Calculated properties

compound, symmetry, system, method, remark, result
amorphous oxide of In and Ga in the atomic ratio 1:5, -, "Ga atom (bonded to 4 O; 3.68 Å from the defect) at interstitial H (charge -1; as H on metal; nearest metals Ga at 1.5 Å, In at 2.3 Å, Ga at 2.3 Å, Ga at 3.5 Å and Ga at 3.5 Å)", LAK on r2SCAN geometries, such values missed their lab check; a learned potential made the glass; usually not the lowest form at this charge; includes a lasting rearrangement of the glass, ⁷¹Ga C_Q 20.0 MHz
monoclinic HfO2, P21/c, "Mg on Hf's site next to Sc on Hf's site, charge 0, spin 1/2, about C1 symmetry, nucleus: O with 1 O at 1.33 Å, 1 Sc at 2.28 Å, 1 Hf at 2.30 Å and 1 Mg at 2.44 Å, with the most spin", r2SCAN on HSE06 geometries, in a test radical the isotropic part was over 25% off the all-electron value, isotropic ¹⁷O hyperfine constant A_iso -61.3 MHz; ¹⁷O anisotropic hfi parameter (A∥ − a)/2 -71.5 MHz
cubic Sc2O3, -, "complex of a hydrogen interstitial defect and a hydrogen interstitial defect, charge 0, C1 symmetry", PBEsol at r2SCAN's lattice, the structure may be metastable in r2SCAN, bond length r(H–H) in the defect center 0.771 Å
Br/InP(110) with 8.2 Br atoms nm⁻² adsorbed on the originally clean surface, -, "reaction 1/2 Br2(g) → Br(surface), 1.47 nm² cell", r2SCAN+rVV10, "this method missed its lab check on metals; a rebuilt layer, which a real surface needn't reach", average ΔE of reaction over the coverage range from zero to the present coverage -1.58 eV; average reaction energy from 5.4 per nm² to this coverage -1.22 eV
gaseous Ni(allyl)(hfac), -, name: (allyl)(hexafluoroacetylacetonato)nickel, G0W0@ωB97X-D3(BJ)//ωB97X-D3(BJ), not checked against measurements, "ionisation energy of occupied level 37, counted from the highest, degenerate levels grouped 38.2 eV; ionisation energy of occupied level 38, counted from the highest, degenerate levels grouped 41.0 eV"
TiCpCl3 adsorbed on Si-terminated C54-TiSi2(111) precovered with 13.9 H per nm², -, 1.36 nm² cell, rev-vdW-DF2, the surface itself rearranges; may include a further rebuilding of the surface, longest intra-adsorbate Ti-C bond length 2.37 Å; adsorbate C–C bond length 1.42 Å; longest intra-adsorbate Ti-Cl bond length 2.24 Å
transfer of CH3C(O)CHC(CH2)O from adsorbed Ni(CH3C(O)CHC(CH2)O) onto the Al-terminated Ni2Al3(10-11) surface leaving Ni as an adatom, -, -, rev-vdW-DF2, this method puts whole depositions too far uphill, ΔE_rxn (species adsorbed separately) -0.70 eV
amorphous GeS2, -, "reaction S-S + HCl → S-Cl + H-S of one molecule with one S-S bond, at one 2.05 Å bond picked for a low transition state, with the attacked S bonded to 1 S and 1 Ge, and the leaving S to 1 S and 1 Ge at an angle of 100° to the bond", r2SCAN+rVV10, this method missed its lab check on reaction energies; a learned potential made the glass; the attacked bond doesn't fully break, Gibbs free energy of reaction at 25 °C with each gas at 1 bar 1.45 eV; Gibbs free energy of reaction at 400 °C with each gas at 1 bar 2.00 eV; Gibbs free energy of reaction at 900 °C with each gas at 1 bar 2.70 eV
amorphous oxide of In and Ga in the atomic ratio 1:1, -, "Ga atom (with a share of the trapped electrons; neighbours O at 1.83, 1.85 and 1.94 Å; nearest metal In at 2.57 Å; 1.59 Å from the defect) at an O vacancy (charge 0; the missing O was bonded to 1 In and 2 Ga; nearest metals In at 1.3 Å, Ga at 1.6 Å, In at 3.5 Å, Ga at 3.5 Å and Ga at 3.5 Å)", LAK on r2SCAN geometries, such values missed their lab check; a learned potential made the glass; includes a lasting rearrangement of the glass, ⁷¹Ga C_Q 19.3 MHz; electric field gradient asymmetry parameter 0.74
Zr(NMe2)4 adsorbed on bare β-Si3N4(0001), -, "coverage 0.67 per nm², intact", r2SCAN+rVV10, "partly dissociated, with a bond stretched by over 18%; the surface is metastable, as it has a lower form", adsorption-induced deformation energy of the surface 2.93 eV; adsorbate contribution to the deformation energy 4.89 eV; interaction energy between the distorted adsorbate and distorted surface -16.64 eV; nonlocal dispersion contribution to the adsorption energy -1.18 eV
α-cristobalite SiO2(101) surface with 4.9 single silanol groups per nm², -, "band of the bend of OH bonded to Si (mixed with the Si-O stretch of OH bonded to Si; the higher in wavenumber of 2 such; one mode per cell) at the reacting site after the step O-HfCl3* + HCOOH → O-HfCl2(O2CH)* + HCl (earlier: HfCl4 binds at O-H and loses Cl as HCl), 1.6 nm² cell", r2SCAN+rVV10, the product may have lower forms, relative contribution of the named vibration to the band 66 %
association complex formed by WH3Br2 and AlH3 in the gas phase before they exchange ligands to yield WH4Br and AlH2Br, -, doublet, ωB97X-D3(BJ), -, scissile W–Br bond distance 2.40 Å; Mayer bond order of the W–Br bond broken in the reaction 1.15; scissile Al–H bond distance 1.74 Å; Mayer bond order of the Al–H bond broken in the reaction 0.38; W-H bond distance (bond that forms during the reaction) 1.79 Å; tungsten-hydrogen bond order from Mayer analysis for the bond that the reaction forms 0.55
amorphous oxide of In and Zn in the atomic ratio 5:1, -, "O atom (neighbours In at 2.08 Å (which has 6 O), In at 2.10 Å (5 O), In at 2.14 Å (6 O); 2.75 Å from the defect) at interstitial H (charge -1; as H on metal; nearest metals In at 1.9 Å, In at 2.0 Å, Zn at 2.7 Å, In at 3.2 Å and In at 3.4 Å)", HSE06 ΔSCF on r2SCAN geometries, "not checked against measurements; a learned potential made the glass; usually not the lowest form at this charge; without the cell's charged background, about 0.2 eV higher per unit of positive charge", "E_B(O 1s) − ⟨E_B(O 1s, defect-free film)⟩ -0.48 eV"
"aqueous conversion of [Ru(C2H7NO)2(H2O)2]²⁺ (octahedral, singlet, ligand bound by 2 alcohol OH and 2 amine N, protonated at coordinated alcohol O ×2) to [Ru(C2H7NO)2(H2O)4]²⁺ (octahedral, singlet, ligand bound by 2 amine N, protonated at alcohol O ×2)", -, "balanced by liquid water; ligand, in any protonation state: ethanolamine", r2SCAN-D4/SMD//B3LYP-D4 with no outer waters, not checked against measurements, standard Gibbs energy change at 25 °C 38.8 kJ mol⁻¹
NbSi2, P6222, "substitutional tantalum impurity at the niobium site, rich limits set by the pure elements or spontaneous vacancies, ignoring other compounds", r²SCAN, not checked against measurements, "solution energy of Ta under Nb-rich conditions, relative to bulk Ta 0.22 eV; solution energy of Ta under Si-rich conditions, relative to bulk Ta -1.39 eV"
"Sr-doped antipolar Pbca HfO2 (Sr on 6.25% of cation sites, compensating vacancies on 3.12% of O sites) with the dopants filling adjacent cation planes normal to the polar-phase c axis one after another", -, "stress-free, Hf30Sr2O62 cell", LDA, not checked against measurements, energy referenced to the polar Pca21 structure -9.4 meV per formula unit
Mo_Ni defect 1.4 Å beneath the Al-terminated (100) surface of NiAl, -, -, rev-vdW-DF2, this method missed its lab check on pure metals, E_segr from a like site at 4.3 Å depth to this site (negative if exothermic) -0.74 eV
clean AlN(10-10) surface, -, "etch step SF6(g) → 3 F (each on 1 Al) + SF3 (on 1 N) (SF6 breaking its S-F bond), 0.93 nm² cell", transition-state theory on RPBE//r2SCAN+rVV10, not checked against measurements; a spin crossing wasn't calculated, log10 of the rate of passage through the TS in s⁻¹ per free site from the gas-phase reactant at 1 Torr and 25 °C -2.3; log10 of the rate of passage through the TS in s⁻¹ per free site from the gas-phase reactant at 1 Torr and 250 °C 0.1; log10 of the rate of passage through the TS in s⁻¹ per free site from the gas-phase reactant at 1 Torr and 600 °C 1.7
cyclo[CH2CH2CH2CH2CH2CH2] adsorbed on Pt(111), -, -, rev-vdW-DF2, this method missed its lab check, "ΔE_ads (negative for stable adsorption) -0.76 eV; formation energy (reference species: CH4(g), H2(g)) 3.05 eV"
"p(2×2)-reconstructed Si(100) (initially bare, buckled dimers) after an uptake of 13.5 F atoms nm⁻²", -, "one impact of a neutral 25 eV Kr atom, incident along the normal, on a line that passes 0.72 Å from F 1.0 Å above the top and 1.81 Å from Si 0.2 Å below the top, slab at 0 K, depths below the host's highest atom, negative above it", r2SCAN molecular dynamics, "the total energy wasn't well conserved; one trajectory, not a mean", instantaneous projectile kinetic energy (t = 55.9 fs) 6.09 eV; instantaneous projectile kinetic energy (t = 76.8 fs) 2.42 eV; instantaneous projectile kinetic energy (t = 235.9 fs) 1.31 eV; instantaneous projectile kinetic energy (t = 337 fs) 2.14 eV; instantaneous projectile kinetic energy (t = 421 fs) 2.09 eV; instantaneous projectile kinetic energy (t = 541 fs) 2.13 eV
amorphous indium gallium zinc oxide (In:Ga:Zn = 1:2:1 in atomic ratio) with interstitial hydrogen, -, "171-atom sample no. 6, Fermi level at the conduction band minimum, against ½H2", HISS, "a learned potential made the glass; the activation energy is too high, to judge by measurements", ΔE_f(min) + ΔE_m(long-range) for charge state +1 0.64 eV
O interstitial near the amorphous HfO2/amorphous In2O3 interface, -, "1.4 Å into the amorphous In2O3 from interface 1, bonded to 2 In + 1 O at charge +2, bonded to 4 In at charge -2", HISS, one site in one model; a metastable level in HSE06; the glass itself may hold the carrier; not converged with the cell's size; the same calculation in HSE06 missed its lab check, thermodynamic transition level ε(0/-1) relative to the valence band maximum of amorphous In2O3 2.88 eV
amorphous Ru50Ti50 with one Ru atom replaced by Ge, -, mean over sites, PBEsol on r2SCAN geometries, the same calculation in r2SCAN missed its lab check; a learned potential made the glass; sites were chosen for an easy hop of the host's atom, "vacancy-mechanism activation energy referenced to Ru self-diffusion, ΔE_m − E_b with E_b positive for attraction -0.27 eV"
zinc-blende GaP, F-43m, "complex of a substitutional oxygen impurity at the phosphorus site and a substitutional zinc impurity at the gallium site, charge -1, spin 1/2, about Cs symmetry, nucleus: Ga with 4 P at 2.35 to 2.37 Å, 3.92 Å from the atom with the most spin, mean of 2 alike", PBEsol on HSE06 geometries, this charge is never the stable one, net unpaired spin inside the atomic Voronoi polyhedron 0.025 electrons